Calculated properties

With DFT (r2SCAN), we obtain for MnFe3Al4 (space group P4/mmm) a density of states within about 0.4 eV of the Fermi level of 0.663 states/eV per atom, a spin polarisation near the Fermi level of -20.89 % and a largest spin moment on one atom of 2.941 μB.
With SevenNet-l3i5+D3(BJ) (machine-learned potential), we obtain for Rb2MgCl2I2 (space group I4/mmm) a bulk modulus of 21 GPa.
Calculations on the Se_Te^{0} defect in HfTiSe2Te2 (space group P-3m1) (54-atom supercell, referenced to the pure elements) with MS1 (remark: doubtful: it includes the strain energy of another functional's geometry) yield a formation energy of -0.85 eV.
Calculations on a (100) thin film of LaIrSn3 (thickness ≈ 10 Å, indices referred to the ordered cell, Ge substituted for the outermost Sn) with HSE12 yield a calculated band gap of 0.00 eV.
Calculations on a (110) film of Au5CuBi4 (about 12 Å thick) with hybrid DFT (HSE06) yield a calculated band gap of 0.00 eV.
With r2SCAN+D3(BJ), we obtain for a 2D sheet of Hf3TiS4Se4 (space group Cm) (layer count 1) an electron effective mass of 0.51 electron masses.
Calculations on the (010) surface of Cd4HgSe2Te3 (space group R3m) (6.7 Å film) with HSEsol yield an ionization energy of 5.81 eV.
Calculations on the Pb_V defect in L12 VPd3 (12.5% Pb-doped) with DFT-PBEsol (remark: not the ground state) yield a density of states within about 0.4 eV of the Fermi level of 0.938 states/eV per atom, a spin polarisation near the Fermi level of 66.41 %, a net spin moment of the cell of 7.968 μB and a largest spin moment on one atom of 1.515 μB.
With hybrid DFT (HSE06), we obtain for the (100) surface of SrAu2ZnSn (space group I-4m2) (4.4 Å film) (remark: doubtful: it includes the strain energy of another functional's geometry) a surface energy of 0.81 J/m².
With DFT-PBEsol, we obtain for a (11-20)-oriented MgPbSSe surface (space group P-6m2) (t_film = 5.9 Å) a surface energy of 0.59 J/m².
Calculations on the Ge_P defect in In2GaPAs2 (space group P1) (1-in-6 replacement) with TASK yield a calculated widest gap near the Fermi level of 0.975 eV and a calculated gap between filled and empty levels of 0.000 eV.
With DFT-PBEsol, we obtain for a (1 0 0)-oriented Nb4W5 surface (space group I4/mmm) (t_film = 4.8 Å) a surface energy of 3.89 J/m².